formula & symmetry & case & theory & remark & result \\
\hline
beta-Ga2O3 & C2/m & Hf on Ga's site next to interstitial O, charge 0, spin 1/2, on the Ga site with 6 O at a mean 2.00 Å, about C1 symmetry, nucleus: Ga with 6 O at 1.86 to 2.19 Å, 3.34 Å from the atom with the most spin & PBEsol on HSE06 geometries & this charge is never the stable one; the isotropic part lacks core polarization & A_iso(⁶⁹Ga) -29.8 MHz; b(⁶⁹Ga) (axial hf term, A∥ = a + 2b) 1.07 MHz \\
InGaZnO₄ & P2/m & Li–Al complex (Li(Zn)–Al(Ga)), cation-ordered structure, total magnetic moment 1 μB for q = 0 and 0 μB for q = -1 & r2SCAN meta-GGA & the pair isn't bound at some charges; depends on the cell's size; such energies were too low in their lab check & vertical emission energy for radiative capture of an electron by the defect in charge state 0 1.40 eV; E_abs for hole photoemission to the valence band from q = 0 (vertical) 0.39 eV \\
bare 4H-SiC(11-20) & - & Cl atom (bonded to Si of the surface) of reacted HCl (split into Cl (on Si) and H (on C)), coverage 0.93 per nm² & r2SCAN ΔSCF on r2SCAN+rVV10 geometries & not checked against measurements; other products may be lower & E_B(Cl 2p3/2) − E_B(Cl 2p3/2, Cl bonded to H in HCl gas) -3.33 eV; ΔBE_initial(Cl 2p3/2) vs. Cl bonded to H in HCl(g) -0.52 eV; final-state effect on the Cl 2p3/2 core-electron binding energy shift from Cl bonded to H in gaseous HCl -2.81 eV \\
m-HfO₂ & - & Si–Nb complex (Si(Hf)–Nb(Hf)), charge -1, spin 1, about C1 symmetry, nucleus: O with 2 Hf at 2.01 to 2.07 Å and 1 Nb at 2.15 Å, 2.15 Å from the atom with the most spin & PBEsol on HSE06 geometries & - & ¹⁷O A_iso 2.73 MHz; ¹⁷O dipolar hyperfine coupling T (A∥ = a_iso + 2T) -1.83 MHz; ¹⁷O nuclear quadrupole coupling e²Qq/h -1.64 MHz; atomic spin population (Voronoi partitioning) 0.074 electrons \\
ordered Hf₀.₅Zr₀.₅O₂ & Pc & Ta–Sr complex (Ta(Hf)–Sr(Hf)), polar orthorhombic phase, Hf and Zr in alternate (001) planes, charge -2, spin 1/2, about C1 symmetry, nucleus: Sr with 8 O at 2.26 to 3.08 Å, part of the defect, 3.52 Å from the atom with the most spin & PBEsol on HSE06 geometries & the sign means little, as η is near 1 & nuclear quadrupole coupling constant of ⁸⁷Sr -44.5 MHz \\
IrF adsorbed on the Ir(111) surface precovered with 3.9 × 10^14 N atoms/cm² & - & supercell area of 1.03 nm² & optB88-vdW//rev-vdW-DF2 & the same calculation in rev-vdW-DF2 missed its lab check on clean surfaces & reaction energy of formation from solid iridium, gaseous HF and gaseous H₂ 1.20 eV; weakening of adsorption relative to the clean surface (positive if weaker) 0.62 eV \\
wurtzite GaN & P63mc & Cd on Ga's site next to F on N's site, charge 0, spin 1/2, about C1 symmetry, nucleus: Cd with 3 N at 2.15 to 2.18 Å and 1 F at 2.36 Å, part of the defect, 3.13 Å from the atom with the most spin & PBEsol on HSE06 geometries & this charge is never the stable one & atomic spin population (Voronoi partitioning) 0.097 electrons \\
Zn₂SiO₄ glass & - & reaction Si-O + HCl → Si-Cl + H-O of one molecule with one Si-O bond, at one 1.66 Å bond picked for a low transition state and for a low product, with the attacked Si bonded to 4 O, and the leaving O to 1 Si and 2 Zn at angles of 125° and 130° to the bond & rev-vdW-DF2 on r2SCAN+rVV10 geometries & the same calculation in r2SCAN+rVV10 missed its lab check on reaction energies; a learned potential made the glass; other bonds change too; the search is unsure in glasses with a metal; the molecule splits at another bond first & reaction energy ΔE referenced to the isolated molecule and the bare glass, negative if favorable -0.28 eV \\